First-principles data

PBE predicts that LaAlLu2O6 in Amm2, no. 38 has a ΔH_f of -3.26 eV atom⁻¹. PET-OMat-S (machine-learned potential) gives ZnSnCTe in I2_12_12_1, no. 24 (remark: without LO-TO splitting) a highest optical phonon frequency at Γ of 528 1/cm. PBEsol predicts that ordered W0.5Mo0.5N in P3m1, no. 156 (at a pressure of 2 GPa) has an electronic DOS in a window of about ±0.2 eV centered on the Fermi energy of 0.335 states/eV per atom. MACE-MPA-0 (machine-learned potential) predicts that Ge2Sb2SeTe4 in Cm, no. 8 ((001) in-plane biaxial strain of +1.6%, no out-of-plane cell relaxation) has a strain energy per atom of 3.448 meV per atom and a mean in-plane stress (negative in compression) of 1.047 GPa. rigid-ion Morse (force field) gives Ti3SiO8 in P2/m, no. 10 ((001) in-plane biaxial strain of -3.6%, no out-of-plane cell relaxation) a strain energy per atom of 51.34 meV per atom and a mean in-plane stress (negative in compression) of -24.97 GPa. PBE+D3(BJ) predicts that ordered W0.5Mo0.5Te2 in P2_1/m, no. 11 has a volume per atom of 24.4 A^3/atom. PBEsol predicts that GeSi3O8 in P312 (remark: doubtful) has a hole effective mass (harmonic mean over directions) of 2.134 m0. HSE06 gives a 2D sheet of Ga2SeTe2 (constrained to the Sc2SeTe2 lattice) (remark: doubtful: this k-mesh is coarse for a metal) an electron work function of 5.42 eV.